DFT results

| crystal | space group | system | functional | remark | substitution energy [eV] |
|---|---|---|---|---|---|
| tantalum arsenide | No. 109 | substitutional hafnium on the tantalum site, 1 out of 18 | r2SCAN meta-GGA | doubtful | -0.82 |
| Np | P4/nmm | Zr substituting for Np (site 2 of 2), 1 in 32 | MACE-MPA-0 (machine-learned potential) | - | 1.10 |
| AlB2-type zirconium diboride | - | substitutional ruthenium on the zirconium site, 1 out of 8 | SevenNet-l3i5 (machine-learned potential) | - | 3.36 |
| TaRhP | No. 62 | substitutional arsenic on the phosphorus site, 1 out of 8 | OFR2 | doubtful: it includes the strain energy of another functional's geometry | 0.93 |
| ditungsten boride | No. 140 | substitutional yttrium on the tungsten site, 1 out of 16 | vdW-DF-cx | doubtful: it includes the strain energy of another functional's geometry | 1.78 |
| Ag5PO4Te | P4/nmm | Sb substituting for Te, 1 in 4 | HSE06 hybrid DFT | doubtful: it includes the strain energy of another functional's geometry | 1.12 |
| Y<sub>5</sub>Ge<sub>3</sub> | No. 193 | substitutional calcium on the yttrium site (8-fold site), 1 out of 20 | DFT (PBEsol) | - | 0.42 |
| Hf<sub>4</sub>Ti<sub>2</sub>Al<sub>3</sub>C<sub>3</sub> | No. 15 | substitutional germanium on the carbon site (site 2 of 2), 1 out of 6 | r2SCAN+SOC | doubtful: it includes the strain energy of another functional's geometry | 3.53 |
| Y<sub>3</sub>Ag<sub>2</sub>Al<sub>7</sub> | No. 12 | substitutional tin on the aluminum site (6-fold site), 1 out of 21 | r2SCAN meta-GGA | - | 0.44 |
| Nb3Mo3CuAl | R3 | Au substituting for Cu, 1 in 4 | r2SCAN meta-GGA | - | -0.64 |
| ZrNiSi | No. 44 | substitutional niobium on the zirconium site (site 1 of 2), 1 out of 8 | r2SCAN meta-GGA | - | 0.68 |
| Pb<sub>2</sub>CdS<sub>3</sub> | No. 164 | substitutional selenium on the sulfur site (next to 3 Cd and 3 Pb), 1 out of 27 | r2SCAN meta-GGA | - | 0.10 |
| YHBrI | P-6m2 | Hf substituting for Y (site 2 of 2), 1 in 8 | r2SCAN+rVV10 | doubtful: it includes the strain energy of another functional's geometry | 3.33 |
| K<sub>4</sub>PtP<sub>2</sub> | No. 166 | substitutional barium on the potassium site (6-fold site), 1 out of 16 | r2SCAN meta-GGA | - | -1.33 |
| SrPdAg<sub>4</sub> | No. 216 | substitutional lanthanum on the strontium site, 1 out of 4 | mBEEF | - | -0.92 |
| Ca<sub>2</sub>Ru<sub>2</sub>O<sub>7</sub> | No. 141 | substitutional gadolinium on the calcium site, 1 out of 8 | DFT (PBEsol) | - | -2.89 |
| Ge3Si | P3m1 | As substituting for Si (site 1 of 4), 1 in 12 | r2SCAN meta-GGA | - | 0.49 |
| K<sub>2</sub>SiP<sub>2</sub> | No. 72 | substitutional germanium on the silicon site, 1 out of 6 | DFT (PBEsol) | - | 0.60 |
| purple gold (AuAl<sub>2</sub>) | - | substitutional lead on the gold site, 1 out of 16 | r2SCAN+rVV10 | doubtful | 2.23 |
| In<sub>3</sub>AlP<sub>3</sub>Sb | No. 6 | substitutional arsenic on the antimony site, 1 out of 4 | r2SCAN meta-GGA | - | -0.79 |
| alpha-Sn | Fd-3m | Y substituting for Sn, 1 in 32 | SOGGA | doubtful | 1.10 |
| Mn<sub>3</sub>Co | No. 194 | substitutional molybdenum on the manganese site, 1 out of 18 | mBEEF | doubtful: it includes the strain energy of another functional's geometry | 0.14 |
| Pb<sub>5</sub>SnTe<sub>6</sub> | No. 164 | substitutional indium on the lead site (site 1 of 3), 1 out of 15 | AM05 | doubtful: it includes the strain energy of another functional's geometry | 0.44 |
| Ba<sub>5</sub>TaN<sub>4</sub>F<sub>2</sub> | No. 8 | substitutional sulfur on the nitrogen site (4-fold site), 1 out of 12 | HSE06 hybrid DFT | doubtful: the cell isn't fully relaxed | -0.72 |